Calculated properties

| Compound | Space group | Case | Theory | Remark | Result |
|---|---|---|---|---|---|
| Si(100)-(2×1):F with one F on each dimer atom | - | etch step (*Si)2(*SiF)Si• + CF4(g) → (*Si)2(*SiF)SiF + CF3(g) (the dangling bond taking F from CF4), 1.18 nm² cell | HSE06-D3(BJ)//r2SCAN+rVV10 with a ωB97M-V cluster correction | not checked against measurements | adsorption energy before reaction (negative if bound) -0.16 eV; reaction energy (from the separated reactants to the separated products) -0.10 eV; reaction energy (from the separated reactants to the adsorbed products, before desorption) -0.28 eV; desorption energy of the gaseous product 0.18 eV |
| bare W(110) | - | MoCl5 adsorbed on a full inhibitor layer of (dimethylamino)trimethylsilane (bound by SiMe3(NMe2) → SiC5H14N* + ½ H2; 2.0 per nm²), less one molecule per cell,, 1.48 nm² cell | transition-state theory on r2SCAN+rVV10 | not checked against measurements; with estimated vibrations | Arrhenius activation energy of molecular desorption (400 °C) 7.32 eV; log10 of the prefactor of molecular desorption in s⁻¹ (400 °C) 18.7; log10 of the rate constant of molecular desorption in s⁻¹ (250 °C) -51.9; log10 of the rate constant of molecular desorption in s⁻¹ (400 °C) -36.1; log10 of the rate constant of molecular desorption in s⁻¹ (550 °C) -26.2 |
| dissociation of adsorbed CH3CH2OH into adsorbed CH2CH2OH and H on Br-precovered Mo(110) (5.3 Br atoms per nm²) | - | 1.12 nm² cell | rev-vdW-DF2 | this method missed its lab check on clean surfaces' barriers | energy of the transition state less that on the clean surface, both relative to the gas 0.51 eV |
| aqueous half-reaction [MnO3(OH)] + e⁻ ⇌ [MnO3(OH)]⁻ | - | - | ωB97M-V/C-PCM//B3LYP-D4 with no outer waters and a literature proton hydration energy | the same calculation in ωB97M-V/SMD missed its lab check | standard reduction potential vs SHE 2.10 V |
| 0°-aligned H-MoTe2 bilayer undergoing interlayer slip from AbA BcB to AbA CaC | - | at -4% biaxial strain, sites lettered from the bottom, anions in capitals | rev-vdW-DF2 | the same calculation in r2SCAN+rVV10 missed its lab check; sensitive to the choice of valence shells | width of a shear domain wall (Frenkel-Kontorova model) 4.01 nm |
| methylated a-SiO2 (SiOCH model) with 2.8 Si-CH3 and 1.4 OH per nm² | - | reaction C-H* + RuO4 → C-(RuO4·H)* at a full inhibitor layer of butanoic acid (bound by nPrCOOH + OH* → C4H7O2* + H2O; 0.7 per nm²), 1.45 nm² cell | r2SCAN+rVV10 | one patch of a glass that a learned potential made; the slab may have a lower form | Bader charge of the reacting C atom at the transition state -0.84 e; Bader charge of the reacting H atom at the transition state 0.44 e |
| amorphous Ga2O3 (a-Ga2O3) | - | O atom (bonded to 4 Ga; 2.67 Å from the defect) at an O vacancy holding one H (charge +1; as H on metal; the missing O was bonded to 3 Ga; nearest metals Ga at 1.7 Å, Ga at 2.0 Å, Ga at 2.0 Å, Ga at 2.9 Å and Ga at 3.1 Å) | DFT (r2SCAN) | not checked against measurements; a learned potential made the glass; without the cell's charged background, about 0.2 eV higher per unit of positive charge; with the core hole its sign may differ | initial-state O 1s binding-energy shift (relative to its element's mean in the defect-free film) 0.09 eV; initial-state O 1s binding-energy shift (relative to the same atom without the defect) 0.05 eV |
| the aqueous oxidation of the Si-Si bond of Si(GeH3)2(OH)-SiH3 (a cluster model of SiGe) by peracetic acid | - | 3 further explicit waters, etchant at 1 mol/L, multistep oxidation | ωB97M-V/SMD//B3LYP-D4 | this method missed its lab check | electronic energy of the reactant complex relative to the separated reactants -40.1 kJ/mol; electronic energy of the first transition state relative to the separated reactants (Si-O forms and 2 H transfers) 19.3 kJ/mol; electronic energy of the intermediate relative to the separated reactants (adduct) 13.3 kJ/mol; electronic energy of the second transition state relative to the separated reactants (Si-O forms, Si-Si breaks and O-O breaks) 28.4 kJ/mol; electronic energy of the product complex relative to the separated reactants -569.4 kJ/mol |
| amorphous SiCN:H with a hydrogen content of 21 at.% (simulation cell Si46N32C26H28) | - | reaction Si-N + H2O → Si-OH + H-N of one molecule with one Si-N bond, lowest found in a search over such bonds | rev-vdW-DF2 on r2SCAN+rVV10 geometries | barely checked against measurements; the glass is a bond-switching model; this glass's gap and easiest reactions may be those of defects; probably about 0.2 eV too low, to judge by coupled cluster on molecules | transition-state energy (relative to the free gas and the empty glass) 0.15 eV |
| NH2 on 4H-SiC(0001) terminated by one H atom per surface Si atom | - | coverage 1.02 per nm², intact | ωB97M-V//r2SCAN+rVV10 | not checked against measurements; at best metastable, as a reacted form is lower in r2SCAN+rVV10 | adsorption energy (negative if bound) -0.12 eV |
| extra Al atom in low-density amorphous SiO2 | - | mean over cells' lowest sites | DFT (r2SCAN) | not checked against measurements; the glass is a bond-switching model | transition level above valence band (+1/0) 4.01 eV |
| reaction Ta(N(CH3)2)2(NH2)* → Ta(N(CH3)2)2* + NH2* on N-terminated ε-TaN(10-11) | - | - | rev-vdW-DF2 | this method puts whole depositions too far uphill | reaction energy (each species adsorbed separately) -0.53 eV |
| reactant adduct in the vapor-phase protolysis step MoO2Br2 + H2O2 → MoO2(OOH)Br + HBr | - | singlet | r2SCAN-D4//ωB97X-D3(BJ) | not checked against measurements | enthalpy at 298 K relative to the separated reactants -36.2 kJ/mol |
| molybdenite (molybdenum disulphide) | P63/mmc | zinc incorporated on the molybdenum sublattice (Zn(Mo)) | DD-RSH-CAM | - | transition level above valence band (0/-1) 0.24 eV; transition level below conduction band (0/-1) 1.22 eV; transition level above valence band (-1/-2) 1.03 eV; transition level below conduction band (-1/-2) 0.44 eV |
| F_O in amorphous In-Ga-Zn-O (In:Ga:Zn = 2:1:2) | - | at an O site originally bonded to Zn at 1.88 Å, Ga at 2.07 Å, In at 2.16 Å, In at 2.34 Å | HISS | a learned potential made the glass; not checked against measurements; one site in one model | reaction energy of filling the O vacancy (negative if favourable) (from ½F2, charge 0 when empty and +1 when filled, Fermi level at the conduction band minimum) -4.90 eV; reaction energy of filling the O vacancy (negative if favourable) (from ½F2, charge +2 when empty and +1 when filled, Fermi level at the conduction band minimum) -4.58 eV |
| CH3CH2CH2C* → CH2CH2CH2C* + H* on Ir(111) | - | - | r2SCAN+rVV10//rev-vdW-DF2 | not checked against measurements | reaction energy (each species adsorbed separately) -0.17 eV |